{"formula": "reaction Ti(N(CH3)2)2Cl2* → Ti(N(CH3)2)Cl2* + N(CH3)2* on Al-terminated Al3Ti(110) precovered with 2.9 CH3CH(CH2)CH3 per nm²", "case": "1.4 nm² cell", "xc": "harmonic transition-state theory on RPBE//rev-vdW-DF2", "remark": "the layer rearranges into a higher form than its reference, and a lower one may exist; the search may have missed a lower arrangement of the layer; may be too fast, as any rise to the separated fragments isn't counted", "log₁₀ of the reaction probability per gas-surface collision at 300 °C, without blocking by the layer": -36.5}
{"formula": "reaction Rh(cod)(Cp)* → Rh(cod)* + (Cp)* on Rh(211) precovered with 7.9 O per nm²", "case": "1.78 nm² cell, cod: 1,5-cyclooctadiene", "xc": "harmonic transition-state theory on rev-vdW-DF2", "remark": "this method missed its lab check on clean surfaces' barriers; the layer rearranges into a higher form than its reference, and a lower one may exist; may be too fast, as any rise to the separated fragments isn't counted", "log₁₀ of the reaction probability per gas-surface collision at 300 °C, without blocking by the layer": 0.0}
{"formula": "reaction Ni(tmeda)Cl2* → NiCl2* + tmeda* on Al/Ni-terminated NiAl(110) precovered with 3.0 CH3CH(CH2)CH3 per nm²", "case": "1.64 nm² cell, tmeda: tetramethylethylenediamine", "xc": "harmonic transition-state theory on optB88-vdW//rev-vdW-DF2", "remark": "the same calculation in rev-vdW-DF2 missed its lab check on clean surfaces' barriers; the path may rise further; any barrier to entering the layer is left out; only an estimate, as no saddle converged; may be too fast, as any rise to the separated fragments isn't counted", "log₁₀ of the reaction probability per gas-surface collision at 300 °C, without blocking by the layer": 0.0}
{"formula": "reaction CoCp(CO)2* → Co(CO)2* + (Cp)* on Si-terminated CoSi2(111) precovered with 2.7 N(CH3)2 per nm²", "case": "1.49 nm² cell", "xc": "harmonic transition-state theory on RPBE//rev-vdW-DF2", "remark": "a lower path may have been missed; the saddle is mainly another motion than the bond's breaking; may be too fast, as any rise to the separated fragments isn't counted; DFT didn't follow the whole path", "log₁₀ of the reaction probability per gas-surface collision at 300 °C, without blocking by the layer": -18.7}
{"formula": "reaction IrCp(CO)2* → Ir(CO)2* + (Cp)* on Ir(111) precovered with 5.6 NH per nm²", "case": "1.61 nm² cell", "xc": "harmonic transition-state theory on optB88-vdW//rev-vdW-DF2", "remark": "the same calculation in rev-vdW-DF2 missed its lab check on clean surfaces' barriers; the layer has a lower arrangement that the search missed; the barrier may be too high, as the path starts above the reactants' lowest state; counts from the reactant's rearranged layer; the top may be too high, as its layer is in a higher form than the reactant's; the search may have missed a lower arrangement of the layer; no saddle was found on the path; may be too fast, as any rise to the separated fragments isn't counted", "log₁₀ of the reaction probability per gas-surface collision at 300 °C, without blocking by the layer": -4.8}
{"formula": "elementary step (CH₃)₂NNH₂* → CH₃N(CH₂)NH₂* + H* on N(CH₃)₂-covered Mo(110) with 4.5 preadsorbed N(CH₃)₂ per nm²", "case": "1.12 nm² cell", "xc": "harmonic transition-state theory on rev-vdW-DF2", "remark": "this method missed its lab check on clean surfaces' barriers; the barrier may be too high, as the path starts above the reactants' lowest state; the layer rearranges into a higher form than its reference, and a lower one may exist; may be too fast, as any rise to the separated fragments isn't counted", "log₁₀ of the reaction probability per gas-surface collision at 300 °C, without blocking by the layer": -8.2}
{"formula": "the reaction Cu(dmap)2* → Cu(CH3N(CH3)CH2C(CH3)O)(dmap)* + H* on Al-terminated θ-CuAl2(001) precovered with 5.5 C2H5 per nm²", "case": "1.83 nm² cell, dmap: 1-dimethylamino-2-propoxide", "xc": "harmonic transition-state theory on r²SCAN+rVV10//rev-vdW-DF2", "remark": "the same calculation in rev-vdW-DF2 missed its lab check on clean surfaces' barriers; the surface itself rearranges; the layer rearranges into a higher form than its reference, and a lower one may exist; may be too fast, as any rise to the separated fragments isn't counted", "log₁₀ of the reaction probability per gas-surface collision at 300 °C, without blocking by the layer": -13.1}
{"formula": "the reaction SiH3Cl* → SiH2Cl* + H* on Si-terminated TaSi2(10-12) precovered with 15.7 F per nm²", "case": "1.53 nm² cell", "xc": "harmonic transition-state theory on r²SCAN+rVV10//rev-vdW-DF2", "remark": "the same calculation in rev-vdW-DF2 missed its lab check on clean surfaces' barriers; the layer has a lower arrangement that the search missed; the surface itself rearranges; counts from the reactant's rearranged layer; the top may be too high, as its layer is in a higher form than the reactant's; the search may have missed a lower arrangement of the layer; may include a further rebuilding of the surface; the saddle is mainly another motion than the bond's breaking", "log₁₀ of the reaction probability per gas-surface collision at 300 °C, without blocking by the layer": -9.8}
{"formula": "elementary step HCHO* → CH₂* + O* on CH₃-covered Ru(0001) with 5.9 preadsorbed CH₃ per nm²", "case": "1.02 nm² cell", "xc": "harmonic transition-state theory on r²SCAN+rVV10//rev-vdW-DF2", "remark": "the same calculation in rev-vdW-DF2 missed its lab check on clean surfaces' barriers; any barrier to entering the layer is left out", "log₁₀ of the reaction probability per gas-surface collision at 300 °C, without blocking by the layer": -1.5}
{"formula": "reaction AlH3(N(CH3)3)* → AlH2(N(CH3)3)* + H* on Al-terminated RuAl(100) precovered with 5.6 Cl per nm²", "case": "1.07 nm² cell", "xc": "harmonic transition-state theory on RPBE//rev-vdW-DF2", "remark": "the search may have missed a lower arrangement of the layer; any barrier to entering the layer is left out; may be too fast, as any rise to the separated fragments isn't counted", "log₁₀ of the reaction probability per gas-surface collision at 300 °C, without blocking by the layer": 0.0}
{"formula": "splitting of surface-bound SiH₂Cl₂ into adsorbed SiH₂Cl and one chlorine adatom on the silicon-terminated (112) face of tetragonal WSi₂ precovered with 12.9 oxygen atoms per square nanometer", "case": "1.24 nm² cell", "xc": "harmonic transition-state theory on RPBE//rev-vdW-DF2", "remark": "the barrier may be too high, as the path starts above the reactants' lowest state; the surface itself rearranges; the layer rearranges into a higher form than its reference, and a lower one may exist; may include a further rebuilding of the surface", "log₁₀ of the reaction probability per gas-surface collision at 300 °C, without blocking by the layer": -31.2}
{"formula": "surface step SiH₃N(CH₃)₂* → N(CH₃)₂* + SiH₃* on Si-terminated tetragonal MoSi₂(112) with a preadsorbed Mo coverage of 19.4 nm⁻²", "case": "1.24 nm² cell", "xc": "harmonic transition-state theory on optB88-vdW//rev-vdW-DF2", "remark": "the same calculation in rev-vdW-DF2 missed its lab check on clean surfaces' barriers; the barrier may be too high, as the path starts above the reactants' lowest state; the surface itself rearranges; the layer rearranges into a higher form than its reference, and a lower one may exist; may be too fast, as any rise to the separated fragments isn't counted", "base-10 logarithm of the reactive sticking coefficient at 300 °C": 0.0}
{"formula": "dissociation of adsorbed SiH₃N(CH₃)₂ into SiH₂N(CH₃)₂* and H* on the Ru/Si-terminated (110) surface of CsCl-type RuSi at a F precoverage of 12.3 nm⁻²", "case": "0.97 nm² cell", "xc": "harmonic transition-state theory on RPBE//rev-vdW-DF2", "remark": "the layer has a lower arrangement that the search missed; the surface itself rearranges; counts from the reactant's rearranged layer; may include a further rebuilding of the surface; any barrier to entering the layer is left out; may be too fast, as any rise to the separated fragments isn't counted", "log₁₀ of the reaction probability per gas-surface collision at 300 °C, without blocking by the layer": -9.3}
{"formula": "the reaction AlH(CH3)2* → Al(CH3)2* + H* on Al/Sc-terminated Al3Sc(111) precovered with 8.6 Cl per nm²", "case": "1.16 nm² cell", "xc": "harmonic transition-state theory on optB88-vdW//rev-vdW-DF2", "remark": "the same calculation in rev-vdW-DF2 missed its lab check on clean surfaces' barriers; the saddle has no imaginary mode on a rigid slab; the layer rearranges into a higher form than its reference, and a lower one may exist; any barrier to entering the layer is left out", "log₁₀ of the reaction probability per gas-surface collision at 300 °C, without blocking by the layer": 0.0}
{"formula": "surface reaction SiHCl₃_ad → SiCl₃_ad + H_ad on Si-terminated Mo₃Si(110) in the presence of 5.9 coadsorbed I per nm²", "case": "1.35 nm² cell", "xc": "harmonic transition-state theory on RPBE//rev-vdW-DF2", "remark": "the barrier may be too high, as the path starts above the reactants' lowest state; the layer rearranges into a higher form than its reference, and a lower one may exist; may be too fast, as any rise to the separated fragments isn't counted", "log₁₀ of the reaction probability per gas-surface collision at 300 °C, without blocking by the layer": -29.7}
{"formula": "formation of Al(CH₃)₂* and H* from AlH(CH₃)₂* on the Al/Ir-terminated IrAl(110) slab with F preadsorbed at an areal density of 9.8 nm⁻²", "case": "1.02 nm² cell", "xc": "harmonic transition-state theory on r²SCAN+rVV10//rev-vdW-DF2", "remark": "the same calculation in rev-vdW-DF2 missed its lab check on clean surfaces' barriers; the layer has a lower arrangement that the search missed; the saddle has no imaginary mode on a rigid slab; the surface itself rearranges; the layer rearranges into a higher form than its reference, and a lower one may exist; the search may have missed a lower arrangement of the layer; may include a further rebuilding of the surface", "log₁₀ of the reaction probability per gas-surface collision at 300 °C, without blocking by the layer": 0.0}
{"formula": "Rh(CH₂CHCH₂)(CO)₂* → Rh(CH₂CHCH₂)(CO)* + CO* on C₂H₅-precovered (4.0 nm⁻²) Al/Rh-terminated RhAl(110)", "case": "1.01 nm² cell", "xc": "harmonic transition-state theory on RPBE//rev-vdW-DF2", "remark": "may be too fast, as any rise to the separated fragments isn't counted", "log₁₀ of the reaction probability per gas-surface collision at 300 °C, without blocking by the layer": -10.2}
{"formula": "reaction CoCp(CO)2* → CoCp(CO)* + CO* on Co/Si-terminated CoSi(100) precovered with 2.6 N(CH3)2 per nm²", "case": "1.56 nm² cell", "xc": "harmonic transition-state theory on r²SCAN+rVV10//rev-vdW-DF2", "remark": "the same calculation in rev-vdW-DF2 missed its lab check on clean surfaces' barriers; no saddle, as the path falls straight to the products; the slab's lower magnetic state isn't used; may be too fast, as any rise to the separated fragments isn't counted", "log₁₀ of the reaction probability per gas-surface collision at 300 °C, without blocking by the layer": 0.0}
{"formula": "the reaction H2* → 2 H* on Si-terminated IrSi(011) (axes b < a < c) precovered with 15.3 Si per nm²", "case": "1.57 nm² cell", "xc": "harmonic transition-state theory on RPBE//rev-vdW-DF2", "remark": "the layer is metastable", "base-10 logarithm of the reactive sticking coefficient at 300 °C": -7.7}